Relaxed structures from a DFT study of interstitial H near the interface of Si3N4 on GaN(1-100)

They can include metastable forms and reference structures, such as a clean host or a free molecule. Learned potentials proposed many of the starting structures, and made any amorphous part.

A periodic cell (Ga80H19N150Si50, charge -1), relaxed in r2SCAN:
299
Lattice="12.7344 0 0 0 10.3688 0 -0.7444 -0.0573 24.4299" pbc="T T T"
H 7.717 9.918 0.017
Ga 4.695 2.429 0.451
Ga 10.96 2.447 0.532
Ga 7.797 2.6 0.459
N 4.586 4.473 0.532
Ga 1.485 2.532 0.626
N 1.446 9.592 0.635
N 1.305 4.59 0.713
N 7.717 4.614 0.729
N 10.863 9.694 0.711
N 10.848 4.464 0.765
Ga 1.296 7.675 0.888
Ga 10.857 7.729 0.941
N 4.74 9.713 0.869
Ga 7.727 7.727 1.007
Ga 4.562 7.779 0.963
N 7.779 9.666 1.005
Ga 12.57 10.336 1.514
N 3.104 1.943 1.6
N 12.561 1.924 1.558
N 6.267 2.005 1.593
N 9.354 1.957 1.552
Ga 2.968 5.143 1.572
Ga 3.032 10.348 1.633
Ga 9.373 0.02 1.746
Ga 6.12 5.141 1.703
Ga 12.464 5.15 1.7
Ga 6.223 0.07 1.802
Ga 9.304 5.144 1.756
N 2.926 7.087 1.768
N 6.117 7.075 1.873
N 9.306 7.083 1.899
N 12.432 7.102 1.856
Ga 12.533 2.545 3.429
Ga 3.029 2.568 3.44
Ga 9.349 2.562 3.448
N 2.981 4.52 3.447
N 12.535 9.724 3.43
Ga 6.189 2.58 3.461
N 6.136 4.518 3.527
N 12.5 4.495 3.525
N 2.984 9.707 3.48
N 9.316 4.501 3.565
Ga 2.942 7.743 3.571
Ga 6.137 7.762 3.642
Ga 12.491 7.766 3.619
N 6.173 9.723 3.601
N 9.364 9.721 3.566
Ga 9.326 7.76 3.662
N 1.408 1.937 4.373
N 4.597 1.939 4.416
N 7.77 1.94 4.42
N 10.947 1.932 4.397
Ga 1.381 5.145 4.404
Ga 4.539 5.163 4.435
Ga 1.384 10.353 4.382
Ga 4.554 10.357 4.444
Ga 10.975 10.353 4.426
Ga 7.77 -0.007 4.477
Ga 10.922 5.148 4.468
Ga 7.725 5.162 4.469
N 1.361 7.102 4.49
N 4.527 7.115 4.508
N 7.724 7.111 4.543
N 10.916 7.102 4.544
Ga 1.388 2.563 6.234
N 1.376 9.705 6.233
Ga 4.573 2.576 6.262
Ga 7.752 2.572 6.273
Ga 10.938 2.558 6.258
N 1.382 4.515 6.258
N 4.552 4.526 6.278
N 7.724 4.518 6.3
N 10.914 4.506 6.304
Ga 1.365 7.746 6.305
Ga 10.912 7.744 6.349
Ga 4.539 7.759 6.324
N 4.543 9.714 6.276
N 7.754 9.709 6.293
N 10.954 9.702 6.269
Ga 7.724 7.755 6.351
Ga 2.949 -0.017 7.179
Ga 6.147 -0.009 7.167
N -0.195 1.921 7.19
N 2.974 1.937 7.188
N 6.157 1.945 7.213
N 9.348 1.926 7.198
Ga -0.212 5.137 7.197
Ga 9.314 5.144 7.228
Ga 2.963 5.157 7.207
Ga 6.136 5.164 7.224
N -0.221 7.092 7.223
N 2.949 7.11 7.227
N 6.126 7.117 7.248
N 9.31 7.097 7.25
Ga -0.193 10.336 7.191
Ga 9.356 10.342 7.176
Ga 2.975 2.583 9.035
N -0.215 4.485 9.033
Ga -0.247 7.725 9.043
Ga 2.945 7.756 9.046
N -0.188 9.681 9.027
N 2.951 9.712 9.012
N 6.144 9.725 8.976
N 9.339 9.68 8.985
Ga -0.197 2.534 9.051
Ga 6.157 2.594 9.068
Ga 9.341 2.552 9.052
N 2.976 4.531 9.053
N 6.138 4.536 9.062
N 9.287 4.499 9.064
Ga 9.28 7.726 9.078
Ga 6.126 7.77 9.076
Ga 4.558 0.033 9.87
Ga 7.749 -0.018 9.871
Ga 10.904 5.091 9.948
N 10.886 7.044 9.932
N 1.345 7.089 9.944
Ga 10.929 10.288 9.911
N 1.412 1.907 9.993
N 7.755 1.944 9.998
N 10.943 1.873 9.971
N 4.548 1.991 10.009
Ga 1.37 5.13 9.964
Ga 4.567 5.173 10.014
Ga 7.702 5.153 10.042
N 4.526 7.125 9.978
N 7.688 7.104 10.033
Ga 1.389 10.322 9.995
N 7.743 9.681 11.634
N 4.6 9.777 11.64
N 10.886 4.392 11.748
Ga 1.281 7.731 11.747
N 10.935 9.58 11.688
Ga 1.445 2.518 11.841
Ga 10.964 2.45 11.832
N 1.39 4.463 11.784
Ga 10.82 7.639 11.752
Ga 4.472 7.818 11.777
Ga 7.789 2.592 11.863
Ga 4.549 2.668 11.877
N 7.645 4.543 11.9
N 4.59 4.614 11.877
Ga 7.637 7.757 11.891
N 1.416 9.687 11.853
Ga 6.212 0.046 12.543
N 6.16 1.968 12.649
N -0.318 6.955 12.621
Ga 9.345 10.136 12.62
Ga -0.253 4.954 12.708
N 9.262 6.936 12.748
N 2.839 7.097 12.698
N 9.37 1.722 12.79
N -0.11 1.843 12.755
Ga 9.318 4.951 12.787
Ga 2.926 5.162 12.766
Ga -0.243 10.241 12.756
Ga 3.121 10.332 12.766
N 5.987 7.366 12.92
N 3.017 1.922 12.978
Ga 6.101 5.292 13.036
H 6.152 2.144 13.656
N 3.817 9.165 14.139
H 11.939 9.887 14.137
Si 2.647 7.978 14.225
N 8.932 9.187 14.197
N -0.359 4.032 14.34
Si -0.318 7.416 14.288
Si 5.43 8.554 14.347
N 9.274 3.863 14.362
N 3.142 4.337 14.411
Si 9.26 7.532 14.427
N 6.347 9.969 14.368
Si 9.561 2.174 14.518
Si -0.121 2.375 14.47
N 1.034 8.446 14.608
Si 2.884 2.651 14.661
N 5.992 4.979 14.969
N 10.863 7.519 14.95
N 11.148 1.766 15.131
Si 7.852 10.026 15.19
N 1.377 2.144 15.405
N 0.264 6.272 15.393
N 8.403 6.308 15.442
Si 4.451 4.405 15.521
H 11.156 0.862 15.587
N 8.562 1.207 15.633
N 2.847 7.127 15.674
N 5.543 7.554 15.719
N 4.241 2.64 15.813
Si 9.15 4.669 15.844
Si -0.402 4.819 15.838
H 10.916 7.303 15.94
Si 6.748 6.296 15.997
Si 1.246 7.422 16.087
H 7.298 3.506 16.476
N 10.737 4.867 16.507
N 7.658 9.022 16.541
Si 4.17 7.101 16.669
H 6.684 8.762 16.67
N 2.193 0.12 16.899
N 8.237 3.539 16.872
N 4.231 5.356 16.985
H 1.552 4.835 17.075
Si 1.609 1.782 17.186
N 0.607 4.481 17.195
Si 8.611 1.856 17.31
Si 4.384 2.243 17.496
N 0.75 7.999 17.558
H 9.846 9.694 17.666
N 6.626 6.218 17.796
Si 0.996 9.707 17.827
N 12.006 9.936 17.936
N 4.752 0.59 18.036
N 3.818 8.114 18.034
Si 8.454 9.41 17.982
Si 10.8 5.35 18.125
Si 3.395 9.852 18.093
N 2.834 2.541 18.19
N 5.659 3.273 18.181
Si 5.405 5.075 18.192
N 7.687 0.63 18.32
N 0.199 2.007 18.276
N 10.061 2.092 18.284
N 10.829 7.049 18.303
Si 12.037 8.2 18.473
Si 11.478 1.043 18.707
Si 0.343 3.731 18.717
H 2.497 6.09 18.867
N 9.279 5.124 18.987
N 8.32 8.021 18.982
Si 6.153 0.258 19.064
N 11.529 4.221 19.213
N 2.031 9.815 19.224
Si 6.688 7.426 19.349
Si 9.939 3.51 19.41
Si 9.455 6.842 19.396
Si 3.468 7.039 19.388
N 5.951 8.99 19.495
N 4.986 6.043 19.67
N 1.498 4.278 19.847
Si 5.842 2.825 19.875
H 7.588 4.39 19.898
Si 2.747 3.019 20.007
N -0.178 8.332 20.08
H 5.249 8.967 20.234
N 11.042 0.45 20.369
H 1.791 0.917 20.37
N 4.409 3.469 20.403
N 5.989 1.226 20.511
Si 1.467 8.867 20.52
N 7.004 3.893 20.579
N 2.839 7.848 20.778
N 2.05 1.733 20.902
N 9.451 2.824 20.941
H -0.609 3.297 20.941
N 9.937 6.902 21.01
Si 4.918 4.942 21.105
N 6.902 7.225 21.096
H 10.682 6.22 21.187
Si 11.87 9.493 21.171
H 7.298 6.333 21.369
H 2.793 3.551 21.474
Si 1.907 4.792 21.497
Si 10.623 1.705 21.569
N -0.633 2.517 21.589
N 3.464 5.507 21.842
N 0.7 9.75 21.796
Si 8.037 3.252 21.888
Si 0.981 2.243 22.152
Si 5.874 1.039 22.305
N 1.23 6.28 22.37
Si 2.728 7.272 22.441
Si 9.78 7.835 22.402
H 11.576 3.886 22.463
Si 6.943 8.288 22.491
N 10.983 9.059 22.545
N 1.237 3.827 22.748
N 5.636 4.843 22.716
N 8.522 9.049 22.686
N 5.746 9.606 22.68
N 7.122 2.124 22.91
N 8.473 4.616 22.873
N 11.471 4.834 22.862
N 2.711 9.126 23.107
N 10.141 1.325 23.212
N 4.44 1.269 23.329
Si 0.365 5.158 23.402
Si 1.253 10.021 23.373
Si 9.845 10.025 23.406
Si 4.153 5.328 23.461
Si 4.166 9.925 23.521
N 1.009 1.321 23.573
Si 9.986 5.16 23.587
Si 7.034 5.352 23.561
N 9.912 6.823 23.743
N 3.83 6.948 23.74
N 6.928 7.046 23.7
H 0.051 6.876 24.036

A periodic cell (Ga80H19N150Si50, charge -1), relaxed in r2SCAN:
299
Lattice="12.7344 0 0 0 10.3688 0 -0.7444 -0.0573 24.4299" pbc="T T T"
H 7.697 9.939 0.016
Ga 4.68 2.436 0.495
Ga 10.964 2.46 0.526
Ga 7.817 2.594 0.461
N 4.575 4.481 0.517
N 1.437 9.633 0.616
Ga 1.485 2.538 0.654
N 10.851 4.478 0.744
N 1.316 4.586 0.68
N 7.72 4.621 0.711
N 10.867 9.711 0.71
Ga 1.299 7.71 0.903
Ga 4.569 7.743 0.946
Ga 10.853 7.747 0.934
N 4.742 9.666 0.903
Ga 7.729 7.742 1.003
N 7.779 9.68 1.005
Ga 12.557 10.354 1.522
N 3.092 1.937 1.627
N 12.565 1.939 1.562
N 6.274 2.009 1.612
N 9.372 1.967 1.565
Ga 2.971 5.143 1.567
Ga 3.048 10.342 1.643
Ga 9.371 0.032 1.743
Ga 6.123 5.13 1.682
Ga 9.301 5.152 1.741
Ga 12.467 5.156 1.681
Ga 6.223 0.072 1.808
N 2.92 7.09 1.764
N 12.438 7.115 1.844
N 6.118 7.062 1.859
N 9.31 7.091 1.895
Ga 9.354 2.568 3.449
Ga 12.534 2.554 3.434
N 2.979 4.521 3.442
N 12.536 9.729 3.428
Ga 3.027 2.568 3.457
Ga 6.196 2.582 3.468
N 6.136 4.52 3.518
N 12.503 4.505 3.508
N 2.98 9.706 3.486
N 9.318 4.508 3.554
Ga 2.945 7.744 3.571
Ga 6.135 7.761 3.63
Ga 12.491 7.77 3.615
N 6.176 9.722 3.608
N 9.366 9.726 3.564
Ga 9.326 7.765 3.658
Ga 10.973 -0.011 4.425
N 1.404 1.941 4.38
N 4.599 1.939 4.421
N 7.777 1.942 4.424
N 10.951 1.937 4.399
Ga 1.38 5.15 4.399
Ga 4.542 5.163 4.428
Ga 1.382 10.357 4.385
Ga 4.557 10.357 4.446
Ga 7.772 -0.005 4.476
Ga 7.725 5.164 4.46
Ga 10.922 5.153 4.457
N 1.36 7.106 4.486
N 4.528 7.114 4.503
N 7.723 7.113 4.534
N 10.919 7.106 4.538
Ga 1.387 2.566 6.237
N 1.375 9.706 6.233
Ga 4.574 2.576 6.263
Ga 7.754 2.574 6.272
Ga 10.939 2.56 6.258
N 1.381 4.517 6.253
N 4.552 4.527 6.273
N 7.724 4.52 6.293
N 10.915 4.51 6.295
Ga 1.365 7.748 6.302
Ga 10.912 7.746 6.344
Ga 4.54 7.759 6.32
Ga 7.723 7.756 6.344
N 4.543 9.713 6.276
N 7.755 9.709 6.292
N 10.954 9.704 6.267
Ga 2.949 -0.017 7.177
Ga 6.148 -0.01 7.164
N -0.196 1.922 7.189
N 2.974 1.938 7.186
N 6.159 1.945 7.21
N 9.35 1.927 7.196
Ga -0.214 5.139 7.192
Ga 9.314 5.146 7.221
Ga 2.964 5.158 7.201
Ga 6.137 5.164 7.219
N 2.949 7.111 7.222
N 6.127 7.117 7.244
N 9.31 7.098 7.244
N 12.513 7.094 7.219
Ga -0.194 10.337 7.189
Ga 9.356 10.342 7.174
Ga -0.199 2.535 9.047
Ga 2.975 2.583 9.03
Ga 9.34 2.552 9.049
N -0.218 4.485 9.027
N 2.974 4.531 9.047
Ga -0.248 7.725 9.04
Ga 2.944 7.756 9.042
N -0.189 9.68 9.023
N 2.951 9.711 9.009
N 6.143 9.724 8.973
N 9.338 9.679 8.982
Ga 6.158 2.593 9.064
N 6.138 4.535 9.056
N 9.286 4.499 9.059
Ga 9.28 7.725 9.074
Ga 6.126 7.769 9.072
Ga 4.559 0.031 9.867
Ga 7.747 -0.019 9.868
Ga 10.903 5.091 9.944
N 10.886 7.043 9.929
N 1.344 7.089 9.94
Ga 10.928 10.287 9.907
N 1.41 1.905 9.984
N 7.754 1.943 9.994
N 10.941 1.872 9.964
N 4.548 1.989 10.001
Ga 1.368 5.13 9.957
Ga 4.566 5.173 10.007
Ga 7.702 5.152 10.038
N 4.525 7.124 9.973
N 7.687 7.103 10.029
Ga 1.388 10.321 9.99
N 7.74 9.678 11.63
N 4.599 9.773 11.636
N 10.885 4.391 11.744
Ga 1.279 7.729 11.745
N 10.935 9.577 11.682
Ga 1.441 2.518 11.826
Ga 10.958 2.45 11.823
N 1.386 4.463 11.777
Ga 10.819 7.636 11.751
Ga 4.472 7.815 11.774
N 1.415 9.686 11.849
Ga 7.786 2.588 11.859
Ga 4.551 2.665 11.865
N 7.643 4.539 11.896
N 4.587 4.611 11.869
Ga 7.637 7.754 11.889
Ga 6.21 0.04 12.542
N 6.158 1.963 12.645
N -0.318 6.954 12.623
Ga 9.343 10.133 12.611
N -0.115 1.844 12.74
Ga -0.254 4.954 12.705
N 9.262 6.929 12.744
N 2.837 7.096 12.695
Ga -0.245 10.24 12.747
N 9.368 1.719 12.782
Ga 9.316 4.947 12.785
Ga 2.922 5.163 12.756
Ga 3.12 10.325 12.759
N 5.986 7.361 12.917
N 3.014 1.918 12.955
Ga 6.097 5.289 13.028
H 6.145 2.143 13.652
N 3.815 9.161 14.137
H 11.948 9.887 14.133
Si 2.646 7.973 14.225
N 8.934 9.179 14.184
N -0.35 4.033 14.342
Si -0.319 7.414 14.292
Si -0.127 2.374 14.45
N 9.284 3.857 14.359
N 3.127 4.336 14.401
Si 9.258 7.525 14.425
Si 5.427 8.545 14.35
N 6.346 9.959 14.366
Si 9.561 2.167 14.51
Si 2.888 2.647 14.625
N 1.034 8.442 14.611
N 5.983 4.973 14.956
N 10.861 7.515 14.952
N 11.151 1.762 15.121
Si 7.856 10.015 15.181
N 1.378 2.13 15.368
N 0.262 6.273 15.402
N 8.403 6.292 15.435
Si 4.445 4.397 15.504
H 11.161 0.851 15.566
N 8.569 1.196 15.622
N 4.262 2.623 15.75
N 2.847 7.118 15.672
N 5.537 7.537 15.72
Si 9.157 4.659 15.844
Si -0.393 4.817 15.843
H 10.914 7.299 15.941
Si 6.745 6.275 15.991
Si 1.248 7.421 16.092
H 7.3 3.515 16.544
N 10.747 4.861 16.512
N 7.67 8.994 16.518
Si 4.167 7.068 16.673
H 6.699 8.728 16.651
N 2.183 0.078 16.854
N 8.262 3.526 16.878
N 4.208 5.321 16.988
Si 1.598 1.732 17.113
H 1.574 4.824 17.075
N 0.624 4.49 17.208
Si 8.624 1.837 17.304
Si 4.441 2.201 17.415
N 0.764 7.985 17.575
H 9.864 9.643 17.656
N 6.615 6.173 17.774
Si 1.01 9.696 17.836
N 4.771 0.545 17.93
N 12.019 9.929 17.94
N 3.802 8.08 18.032
Si 8.466 9.373 17.963
Si 3.41 9.826 18.048
N 2.846 2.499 18.072
N 5.686 3.221 18.147
Si 10.805 5.348 18.129
N 0.217 1.995 18.249
Si 5.396 5.029 18.19
N 7.713 0.598 18.285
N 10.075 2.085 18.285
N 10.85 7.042 18.324
Si 12.052 8.197 18.488
Si 11.486 1.035 18.707
Si 0.334 3.702 18.701
Si 6.162 0.22 18.992
N 9.29 5.117 18.995
H 2.54 6.073 18.994
N 8.313 7.98 18.951
N 11.542 4.217 19.215
N 2.077 9.852 19.204
Si 9.937 3.506 19.411
Si 9.457 6.835 19.402
Si 3.519 7.06 19.439
Si 6.674 7.394 19.359
N 5.938 8.96 19.442
N 5.043 6.064 19.685
Si 2.758 2.964 19.763
Si 5.759 2.762 19.892
N 1.526 4.193 19.88
H 7.497 4.341 19.905
N -0.141 8.367 20.088
N 4.291 3.548 20.179
H 5.391 9.004 20.304
N 11.063 0.469 20.373
N 5.932 1.15 20.416
Si 1.498 8.946 20.504
N 6.927 3.849 20.601
N 2.865 7.893 20.813
H -0.622 3.375 20.937
N 2.208 1.895 20.974
N 9.46 2.84 20.952
N 9.957 6.93 21.007
Si 4.911 4.884 21.077
N 6.933 7.272 21.104
H 10.718 6.268 21.185
Si 11.89 9.518 21.178
H 2.814 1.141 21.262
Si 1.802 5.014 21.423
H 7.252 6.361 21.405
N -0.586 2.553 21.529
Si 10.659 1.733 21.566
N 3.421 5.269 21.798
N 0.723 9.817 21.791
H 5.267 2.695 21.9
Si 8.034 3.251 21.915
Si 1.019 2.352 22.127
Si 5.752 1.345 22.269
N 1.198 6.415 22.326
Si 9.777 7.863 22.397
H 11.594 3.92 22.46
Si 2.644 7.492 22.505
Si 6.926 8.34 22.502
N 11.002 9.073 22.545
N 1.279 3.953 22.635
N 5.616 4.915 22.694
N 8.534 9.079 22.692
N 5.717 9.606 22.696
N 8.469 4.659 22.844
N 11.484 4.864 22.853
N 7.244 2.088 22.976
N 2.7 9.196 23.136
N 10.222 1.341 23.214
N 4.386 1.244 23.444
Si 0.37 5.216 23.399
Si 4.087 5.307 23.399
Si 9.858 10.05 23.399
Si 1.242 10.106 23.376
N 1.051 1.418 23.545
Si 7.022 5.382 23.546
Si 9.98 5.184 23.568
Si 4.226 9.917 23.564
N 9.925 6.845 23.736
N 3.732 6.923 23.693
N 6.929 7.073 23.701
H 0.063 6.826 24.076

A periodic cell (Ga80H19N150Si50, charge -1), relaxed in r2SCAN:
299
Lattice="12.7344 0 0 0 10.3688 0 -0.7444 -0.0573 24.4299" pbc="T T T"
Ga 4.68 2.361 0.47
Ga 10.94 2.419 0.533
Ga 7.779 2.558 0.451
N 4.504 4.385 0.626
N 1.435 9.566 0.616
Ga 1.477 2.483 0.659
N 1.278 4.531 0.717
N 10.847 9.661 0.703
N 10.813 4.435 0.779
N 7.683 4.566 0.762
Ga 1.283 7.65 0.917
Ga 7.694 7.666 0.935
Ga 10.832 7.694 0.932
N 4.731 9.643 0.861
Ga 4.528 7.713 0.974
N 7.765 9.609 0.974
Ga 12.549 10.302 1.511
N 3.088 1.879 1.629
N 6.256 1.945 1.597
N 9.337 1.916 1.551
N 12.545 1.888 1.559
Ga 2.923 5.101 1.616
Ga 3.027 10.295 1.641
Ga 6.081 5.083 1.717
Ga 12.431 5.114 1.704
Ga 9.349 10.347 1.731
Ga 6.216 0.011 1.792
Ga 9.266 5.11 1.76
N 2.888 7.05 1.81
N 6.1 7.023 1.855
N 9.27 7.051 1.872
N 12.407 7.073 1.859
Ga 9.334 2.531 3.443
Ga 12.519 2.515 3.434
N 12.524 9.694 3.426
Ga 3.016 2.528 3.458
Ga 6.176 2.539 3.461
N 2.952 4.48 3.481
N 6.116 4.477 3.545
N 12.482 4.467 3.529
N 2.971 9.671 3.491
N 9.299 4.47 3.572
Ga 2.923 7.712 3.6
Ga 6.125 7.722 3.626
Ga 9.301 7.728 3.64
Ga 12.471 7.737 3.623
N 6.163 9.684 3.596
N 9.35 9.69 3.555
N 1.39 1.908 4.383
N 4.588 1.905 4.426
N 7.759 1.909 4.422
N 10.932 1.905 4.397
Ga 1.357 5.117 4.422
Ga 4.522 5.13 4.447
Ga 1.369 10.326 4.384
Ga 4.548 10.325 4.444
Ga 10.959 10.326 4.418
Ga 7.709 5.13 4.473
Ga 10.903 5.122 4.468
N 1.335 7.075 4.506
N 4.519 7.083 4.511
N 7.71 7.081 4.537
N 10.891 7.078 4.537
Ga 7.759 10.331 4.471
Ga 1.378 2.544 6.24
N 1.367 9.687 6.237
Ga 10.93 2.539 6.257
Ga 4.568 2.555 6.267
Ga 7.746 2.552 6.272
N 1.37 4.495 6.273
N 4.544 4.505 6.29
N 7.718 4.498 6.305
N 10.906 4.488 6.306
Ga 1.351 7.729 6.314
Ga 4.535 7.738 6.325
Ga 7.717 7.735 6.343
Ga 10.898 7.726 6.342
N 4.539 9.693 6.278
N 7.749 9.688 6.29
N 10.947 9.684 6.264
N -0.205 1.906 7.195
N 2.967 1.922 7.191
N 6.153 1.929 7.215
N 9.342 1.911 7.2
Ga 2.955 5.143 7.211
Ga 6.132 5.149 7.226
Ga 9.308 5.13 7.229
Ga 12.51 5.124 7.203
N 2.942 7.096 7.228
N 6.123 7.102 7.249
N 12.497 7.079 7.228
Ga -0.202 10.322 7.19
Ga 2.943 10.336 7.177
Ga 6.145 10.344 7.164
Ga 9.351 10.327 7.172
N 9.302 7.083 7.25
Ga 2.975 2.579 9.034
N -0.218 4.48 9.04
Ga -0.252 7.72 9.045
Ga 2.944 7.751 9.045
N -0.19 9.676 9.028
N 2.95 9.706 9.011
N 6.148 9.72 8.976
N 9.343 9.675 8.984
Ga -0.198 2.529 9.053
Ga 9.343 2.547 9.051
Ga 6.159 2.588 9.067
N 2.976 4.526 9.057
N 6.142 4.53 9.064
N 9.291 4.494 9.068
Ga 9.281 7.722 9.076
Ga 6.128 7.765 9.073
Ga 4.559 0.033 9.86
Ga 7.755 -0.018 9.868
N 10.883 7.045 9.941
N 1.343 7.089 9.943
Ga 10.93 10.287 9.915
N 1.412 1.906 9.995
N 7.758 1.944 9.998
N 10.943 1.873 9.976
N 4.549 1.991 10.006
Ga 1.37 5.129 9.964
Ga 10.905 5.092 9.954
Ga 4.571 5.174 10.009
Ga 7.707 5.154 10.041
N 4.528 7.125 9.973
N 7.69 7.105 10.034
Ga 1.388 10.322 9.993
N 7.76 9.691 11.635
N 4.607 9.784 11.629
Ga 1.285 7.738 11.745
N 10.943 9.589 11.697
Ga 1.454 2.525 11.84
Ga 10.971 2.46 11.834
N 10.895 4.402 11.756
N 1.399 4.47 11.784
Ga 10.825 7.648 11.761
Ga 4.481 7.826 11.769
Ga 7.8 2.604 11.86
Ga 4.557 2.679 11.87
N 4.606 4.624 11.872
N 7.661 4.554 11.899
Ga 7.647 7.768 11.887
N 1.421 9.696 11.852
Ga 6.219 0.061 12.522
N 6.169 1.981 12.639
N -0.31 6.961 12.626
Ga 9.355 10.155 12.629
Ga -0.241 4.964 12.712
N 2.849 7.108 12.687
Ga 3.132 -0.026 12.757
N 9.378 1.745 12.797
N -0.099 1.859 12.76
Ga 9.329 4.972 12.792
Ga 2.939 5.174 12.752
N 9.264 6.956 12.764
Ga -0.233 10.253 12.765
N 5.998 7.382 12.912
N 3.03 1.931 12.977
Ga 6.122 5.309 13.03
H 6.159 2.148 13.647
N 3.833 9.179 14.127
H 11.945 9.918 14.149
Si 2.661 7.993 14.21
N 8.95 9.22 14.219
Si -0.302 7.424 14.293
Si 5.45 8.575 14.335
N 6.355 9.998 14.346
N 9.296 3.902 14.373
N -0.323 4.057 14.355
N 3.173 4.35 14.393
Si 9.272 7.562 14.443
Si 9.572 2.211 14.521
Si -0.107 2.398 14.472
N 1.047 8.464 14.588
Si 2.912 2.671 14.656
N 6.036 5.003 14.962
N 10.879 7.532 14.953
N 11.16 1.796 15.135
Si 7.851 10.077 15.179
N 1.399 2.174 15.404
N 0.285 6.3 15.418
Si 4.488 4.433 15.494
N 8.426 6.349 15.484
H 11.163 0.886 15.581
N 8.561 1.262 15.63
N 2.864 7.157 15.662
N 5.571 7.584 15.712
N 4.277 2.67 15.81
Si 9.177 4.707 15.86
Si -0.366 4.84 15.859
H 10.934 7.332 15.947
Si 6.762 6.327 16.021
Si 1.269 7.467 16.083
H 7.321 3.541 16.444
N 10.772 4.866 16.521
N 7.634 9.1 16.541
Si 4.193 7.14 16.651
H 6.656 8.889 16.704
N 2.214 0.154 16.899
N 8.241 3.591 16.882
N 4.268 5.394 16.922
H 1.578 4.886 17.126
Si 1.619 1.796 17.167
N 0.64 4.513 17.238
Si 8.633 1.918 17.318
Si 4.428 2.273 17.49
N 0.779 8.058 17.543
H 9.874 9.841 17.498
N 6.616 6.269 17.857
Si 8.518 9.515 17.921
Si 1.03 9.752 17.856
N 12.031 9.972 17.941
N 4.78 0.622 18.019
N 3.836 8.153 18.014
Si 10.851 5.36 18.133
Si 3.423 9.877 18.083
N 2.856 2.569 18.16
Si 5.345 5.116 18.213
N 7.724 0.703 18.327
N 0.225 2.022 18.281
N 10.09 2.144 18.293
N 5.6 3.324 18.276
N 10.904 7.051 18.293
Si 12.075 8.232 18.464
Si 11.488 1.063 18.718
Si 0.361 3.719 18.737
H 2.271 6.263 18.715
N 8.484 8.109 18.887
N 9.326 5.156 18.989
Si 6.185 0.321 19.057
Si 6.887 7.526 19.237
N 2.088 9.854 19.234
N 11.573 4.248 19.254
Si 3.363 7.034 19.313
Si 9.966 3.546 19.442
Si 9.532 6.876 19.397
N 6.062 9.029 19.436
N 4.68 5.923 19.566
Si 2.813 2.986 19.892
N 1.549 4.197 19.922
H 7.567 4.328 19.895
Si 5.732 2.894 19.996
N -0.146 8.374 20.069
H 5.323 8.916 20.128
N 11.027 0.442 20.365
N 5.916 1.243 20.52
Si 1.491 8.923 20.522
N 4.301 3.513 20.578
N 7.008 3.863 20.611
N 2.778 7.787 20.765
N 7.157 7.204 20.932
N 2.183 1.844 20.992
N 9.485 2.843 20.966
H -0.625 3.338 21.005
N 10.072 6.928 20.988
H 10.888 6.328 21.126
Si 4.787 5.191 21.19
H 7.176 6.238 21.224
Si 11.88 9.501 21.171
H 2.843 1.158 21.331
N -0.591 2.479 21.54
Si 1.683 4.961 21.472
Si 10.64 1.696 21.567
H 5.186 6.559 21.659
N 0.705 9.801 21.792
Si 8.031 3.217 21.894
N 3.25 5.38 21.938
Si 1.005 2.27 22.155
Si 5.881 0.989 22.302
N 1.035 6.356 22.327
Si 2.669 7.212 22.435
Si 9.816 7.808 22.393
Si 6.967 8.213 22.411
H 11.538 3.804 22.529
N 11.008 9.048 22.555
N 5.757 9.54 22.641
N 1.227 3.873 22.686
N 8.536 8.999 22.661
N 7.144 2.049 22.91
N 5.491 4.615 22.855
N 8.411 4.568 22.907
N 11.424 4.753 22.899
N 2.712 9.096 23.075
N 10.158 1.302 23.208
N 4.441 1.196 23.33
Si 0.301 5.142 23.437
Si 1.264 10.017 23.369
Si 9.845 9.999 23.394
Si 4.019 5.18 23.526
Si 4.183 9.851 23.511
N 1.077 1.339 23.57
Si 9.925 5.121 23.593
Si 6.912 5.253 23.561
N 6.873 6.97 23.616
N 9.917 6.788 23.731
N 3.661 6.813 23.795
H 0.033 6.757 24.112
H 6.958 9.815 24.418
